Calculated properties

Formula & Functional & Remark & Thermodynamic energy threshold E$_{thr}$ at 0 K [eV] \\
\hline
gas-phase dissociative ionization e⁻ + TiCp(OH)2 → TiCp(OH) + OH⁺ + 2 e⁻ & PBE0-D3(BJ)//ωB97X-D3(BJ) & not checked against measurements & 17.69 \\
gas-phase dissociative ionization e⁻ + ZnCl(OiPr) → ZnCl + OiPr⁺ (rearranged) + 2 e⁻ & CCSD(T)//ωB97X-D3(BJ) & not checked against measurements & 9.54 \\
gas-phase dissociative electron attachment e⁻ + GaMe2F → GaMeF + CH3⁻ & r2SCAN-D4//ωB97X-D3(BJ) & not checked against measurements & 3.08 \\
gas-phase dissociative electron attachment e⁻ + HfCp2F → HfCp2 + F⁻ & PBE0-D3(BJ)//ωB97X-D3(BJ) & not checked against measurements; a ground state's spin is unsure & 3.43 \\